{"formula": "gas-phase reaction Lu(NEtMe)3 → Lu(NEtMe)2 + NEtMe", "xc": "PBE0-D3(BJ)", "remark": "not checked against measurements", "bond dissociation enthalpy at 298 K [kJ/mol]": 332.2, "molar reaction entropy Δ_rS_m at 298 K and 1 bar [J/(mol K)]": 215}
{"formula": "a free-standing (111) film of 5 cation layers cut from polar orthorhombic (Pca21) HfO2", "case": "polar axis c, with 2 H2O taken up on each face per 45 Å² cell", "xc": "r2SCAN+rVV10", "remark": "not checked against measurements", "effective coordination number in cation layer 1, counted from the positively polarized surface": 6.0, "effective coordination number in cation layer 2, counted from the positively polarized surface": 6.4, "effective coordination number in cation layer 3, counted from the positively polarized surface": 6.5, "effective coordination number in cation layer 4, counted from the positively polarized surface": 6.6, "effective coordination number in cation layer 5, counted from the positively polarized surface": 6.3}